First-principles data

r2SCAN+rVV10 run on L12 Ni3Co, (001) in-plane biaxial strain of +0.8% (remark: doubtful: the cells may be in different spin or electronic states, so their differences needn't come from the stated change) finished: volume = 10 Å³/atom
DFT-r2SCAN run on Sc3In3GaN7 (R3m, no. 160) finished: volume = 12 Å³/atom
DFT-r2SCAN run on Mg2HgZn2S5 (R3m) finished: volume = 22 Å³/atom
rVV10 run on ordered W0.75Mo0.25SO (Pm, no. 6) finished: volume = 15 Å³/atom